{"formula": "Pt (111)/MoP2 (111) interface", "xc": "r2SCAN+rVV10", "work of separation [J/m2]": 3.76, "shortest interfacial contact distance [Å]": 2.24, "ΔΦ (Pt relative to MoP2) [eV]": 0.970}
{"formula": "Fm-3m BaO(100) on I4/mmm Sm2O2Te(101), fit 2", "xc": "r2SCAN+rVV10", "work of separation [J/m2]": 1.17, "shortest interfacial contact distance [Å]": 2.28, "interface dipole [eV]": -0.656}
{"formula": "CaO (100)/SrSe (100) interface", "xc": "r2SCAN+rVV10", "work of separation [J/m2]": 0.453, "shortest interfacial contact distance [Å]": 2.62, "interface dipole [eV]": -0.613}
{"formula": "Fm-3m BaF2(110) on F-43m CuI(110)", "xc": "r2SCAN+rVV10", "work of separation [J/m2]": 0.404, "shortest interfacial contact distance [Å]": 2.09, "interface dipole [eV]": -1.75}